First-principles data

Compound; Symmetry; System; Theory; Remark; Result
B2 AlRu; -; substitutional As on the Ru site (As_Ru), x_As = 6.25%; DFT-r2SCAN; -; "unit-cell edge length a 2.992 angstrom; ⟨d_NN⟩ (dopant site, 8-fold coordination) 2.728 angstrom; per-atom volume change ΔV/V_0 1.041 %"
MgZrCo; Cmcm; (001) surface, 11.9 Å film; BEEF-vdW; doubtful: it includes the strain energy of another functional's geometry; surface formation energy 1.61 J/m²
rock-salt SrO; -; substitutional Lu on the Sr site (Lu_Sr), 1 of 16 replaced; DFT-r2SCAN; -; "unit-cell edge length a 5.132 angstrom; ⟨d_NN⟩ (dopant site, 6-fold coordination) 2.336 angstrom; per-atom volume change ΔV/V_0 -2.152 %"
hexagonal PbBiHgHf6; P-6; -; r²SCAN+rVV10; -; heat of formation -0.14 eV/atom
HfZr3C2N2; C2/m; -; SOGGA; -; DOS near E_F (about ±0.4 eV) 0.276 states/eV per atom
orthorhombic Sn2PbTe3; Immm; (100)-oriented surface, 4.5 Å thick; DFT-HSE06; -; theoretical electronic band gap 1.26 eV
Sc2Pd2Ga; Immm; neutral Ga interstitial, 30-atom cell; DFT-r2SCAN; -; DOS near E_F (about ±0.4 eV) 0.596 states/eV per atom
tetragonal CoIr8; I4/mmm; -; PBEsol+DMFT; -; "largest persistent d-electron local moment in the paramagnet 0.299 Bohr magnetons; maximum equal-time d-shell moment 1.538 Bohr magnetons; m*/m_band 1.095"
Zr8Cu2FeNi; P422; -; r²SCAN+rVV10; -; "DOS near E_F (about ±0.4 eV) 1.153 states/eV per atom; alloy formation enthalpy from the I422 parent compounds Zr4CuNi and Zr4CuFe 0.026 meV/atom"
orthorhombic Al6Fe; Cmcm; substitutional Sc on the Al site (Sc_Al) (site 2 of 3), 1 of 24 replaced; r²SCAN+SOC; -; ΔE_sub -0.50 eV
tetragonal AlIn4PAs4; I-4m2; (100)-oriented surface, 8.4 Å thick; PET-MAD-S 1.6 (machine-learned potential); -; surface formation energy 0.64 J/m²
SrZnSn; P63/mmc; Mg substituting for Zn, 1 in 8; vdW-DF2; -; DOS near E_F (about ±0.4 eV) 0.227 states/eV per atom
orthorhombic FeCu2Ge3; Cmmm; -; DFT-PBEsol; -; "DOS near E_F (about ±0.4 eV) 0.591 states/eV per atom; spin polarization ratio near the Fermi energy -2.72 %; maximum local spin moment 0.377 Bohr magnetons"
MoPt; Pmma; (110) surface, 8.1 Å film; DFT-PBEsol; -; "mean nearest-neighbour (NN) spacing 2.625 angstrom; distance between the top and bottom atomic planes of the slab 6.815 angstrom; shortest interatomic distance 2.536 angstrom"
trigonal K2RbI3; P-3m1; -; DFT-PBEsol; -; cell volume per atom 44.8 Å^3/atom
trigonal NbTaMgBa3O9; P3m1; neutral native Ba interstitial (Ba_i), supercell size: 30 atoms, reference: pure elements; r²SCAN+D3(BJ); doubtful: the cell isn't fully relaxed; formation energy E_f 8.40 eV
tetragonal Al4NiLa2Ge2; I4/mmm; (101)-oriented surface, 4.1 Å thick; PET-OMat-S (machine-learned potential); -; surface formation energy 1.12 J/m²
tetragonal ordered Ga0.2Al0.8N; I-4; -; PET-OMat-S+D3(BJ) (machine-learned potential); without LO-TO splitting; ω_max(Γ) 728 1/cm
tetragonal ordered W0.5Mo0.5Al; P4mm; (110)-oriented surface, 9.1 Å thick; DFT-r2SCAN; -; workfunction 4.50 eV
tetragonal GaInLiNaS4; I-4; -; DFT-PBEsol; -; "harmonic mean of the directional hole effective masses 0.878 m0; Voigt–Reuss–Hill shear modulus 13.01 GPa; Hill-averaged Young's modulus 35.19 GPa; elastic tensor component C11 56.28 GPa; elastic tensor component C12 28.74 GPa; elastic tensor component C13 36.19 GPa"
Ni3Fe7; -; (100)-cut slab, ~13 Å slab cut parallel to the {110} planes of the cubic parent structure; BLYP; -; workfunction 3.65 eV
trigonal Al2Ca2Se5; P-3m1; substitutional P on the Se site (P_Se) (6-fold site), 1 of 20 replaced; DD-r²SCANH; doubtful: the k-mesh, or the interpolation on it, may be too coarse; "theoretical largest gap near E_F 1.425 eV; total spin moment per cell 0.000 Bohr magnetons; maximum local spin moment 0.000 Bohr magnetons"
monoclinic VMgSiO5; Cc; -; r²SCANh; doubtful; theoretical largest gap near E_F 2.174 eV
triclinic ZrHf3Sr4O12; P-1; substitutional Ba on the Sr site (Ba_Sr) (site 2 of 2), 1 of 8 replaced; DFT-r2SCAN; -; "unit-cell edge length a 5.803 angstrom; unit cell dimension b 5.819 angstrom; lattice parameter c 8.200 angstrom; ⟨d_NN⟩ (dopant site, 8-fold coordination) 2.809 angstrom; per-atom volume change ΔV/V_0 0.973 %"
Cd5Zn3SSe7; R3m; neutral Zn vacancy (site 3 of 3), 48-atom cell; DFT-r2SCAN; -; "average outward movement of the atoms coordinating the defect site -0.006 angstrom; maximum change in position of a host atom 0.113 angstrom"
tetragonal Ag5SF4; I4/m; (100)-oriented surface, 7.8 Å thick; DFT-r2SCAN; doubtful: it includes the strain energy of another functional's geometry; surface formation energy 0.47 J/m²
rhombohedral ordered LaIn0.25Ga0.75; R-3m; (11-20)-oriented surface, 5.3 Å thick; DFT-HSE06; doubtful: the cells may differ in a second way, such as a distortion that only some of them made, so their differences needn't come from the stated change; DOS near E_F (about ±0.2 eV) 0.699 states/eV per atom
SrLaAgIn; F-43m; (110) surface, 8.2 Å film; r²SCAN+SOC; doubtful: it includes the strain energy of another functional's geometry; surface formation energy 0.69 J/m²
orthorhombic Au2K2Cs; Cmc21; -; PET-MAD-S 1.6 (machine-learned potential); -; lowest optical phonon frequency at Γ (imaginary shown as negative) 24.22 1/cm
tetragonal TiGeO4; I41/a; -; DFT-PBEsol; -; compression modulus 215 GPa
SrPt2CuGa; I-4m2; (100) surface, 4.2 Å film; HISS; -; workfunction 3.91 eV
orthorhombic ZrHf5C3N3; Amm2; neutral C-on-N antisite (C_N) (next to 5 Hf and 1 Zr), supercell size: 24 atoms, reference: pure elements; r²SCAN+SOC; doubtful: it includes the strain energy of another functional's geometry; formation energy E_f 1.42 eV